First-principles data

[PET-MAD-S 1.6 (machine-learned potential)] MgTa2Zr in #99: cell volume per atom = 20.1 Å³/atom
[HSE06] Sc2ZnSi2 in #127 (remark: doubtful: it includes the strain energy of another functional's geometry): E_form = -0.73 eV atom⁻¹
[LDA] InGaSe2 in #15: calculated E_gap = 0.39 eV
[DD-r2SCANH] 27R-SiC in R3m, +1% uniaxial strain along [0001]: calculated E_gap = 3.24 eV [measured: unstrained SiC (4H, P63mc): band gap = 3.26 eV (indirect)]